the gas-phase ion-pair formation e⁻ + SiCl2Br2 → SiClBr2⁺ + Cl⁻ + e⁻ by PBE0-D3(BJ)//ωB97X-D3(BJ) (remark: not checked against measurements) → thermodynamic threshold energy at 0 K 8.68 eV
gas-phase ion-pair dissociation e⁻ + SeOCl<sub>2</sub> → SeOCl⁺ + Cl⁻ + e⁻ by CCSD(T)//ωB97X-D3(BJ) (remark: not checked against measurements) → thermodynamic threshold energy at 0 K 8.08 eV
gas-phase electron–SiHFBr collision process yielding the SiHF⁺ fragment ion, a neutral Br atom and 2 free electrons by B2GP-PLYP-D3(BJ)//ωB97X-D3(BJ) (remark: not checked against measurements) → thermodynamic threshold energy at 0 K 12.03 eV
the gas-phase dissociative electron attachment e⁻ + SbEt → Sb + C2H5⁻ by r²SCAN-D4//ωB97X-D3(BJ) (remark: not checked against measurements) → thermodynamic threshold energy at 0 K 2.24 eV
gas-phase dissociative electron attachment e⁻ + Et2O → CH3CHOCH2CH3⁻ + H, parent molecule: diethyl ether by B2GP-PLYP-D3(BJ)//ωB97X-D3(BJ) (remark: not checked against measurements) → thermodynamic threshold energy at 0 K 4.22 eV
gas-phase EI fragmentation pathway CrO<sub>2</sub>Br + e⁻ → CrOBr + O⁺ + 2e⁻ by B2GP-PLYP-D3(BJ)//ωB97X-D3(BJ) (remark: not checked against measurements; spin-contaminated) → thermodynamic threshold energy at 0 K 19.39 eV
loss of F⁻ from WFCl<sub>2</sub> on gas-phase electron attachment to leave neutral WCl<sub>2</sub> by r²SCAN-D4//ωB97X-D3(BJ) (remark: not checked against measurements; a ground state's spin is unsure) → thermodynamic threshold energy at 0 K 2.52 eV
reaction CH<sub>2</sub>FO(g) + e⁻ → CH<sub>2</sub>F⁻(g) + O(g), parent molecule: fluoromethoxy radical by B2GP-PLYP-D3(BJ)//ωB97X-D3(BJ) (remark: not checked against measurements) → thermodynamic threshold energy at 0 K 4.13 eV
the gas-phase dissociative ionization e⁻ + AlCl2(NEtMe) → AlCl2⁺ + NEtMe + 2 e⁻ by ωB97M-V//ωB97X-D3(BJ) (remark: not checked against measurements) → thermodynamic threshold energy at 0 K 11.75 eV
THF-loss channel leading to InBr<sub>3</sub>⁻ in gas-phase DEA to InBr<sub>3</sub>·THF, thf: tetrahydrofuran by r²SCAN-D4//ωB97X-D3(BJ) (remark: not checked against measurements) → thermodynamic threshold energy at 0 K -1.45 eV
gas-phase ion-pair dissociation e⁻ + TiCl(NH<sub>2</sub>) → Ti(NH<sub>2</sub>)⁺ + Cl⁻ + e⁻ by ωB97M-V//ωB97X-D3(BJ) (remark: not checked against measurements) → thermodynamic threshold energy at 0 K 7.66 eV
gas-phase DEA pathway of BH<sub>2</sub>(OH) with BH<sub>2</sub>⁻ as the ionic fragment and OH as the neutral fragment by ωB97M-V//ωB97X-D3(BJ) (remark: not checked against measurements; a ground state's spin is unsure) → thermodynamic threshold energy at 0 K 6.25 eV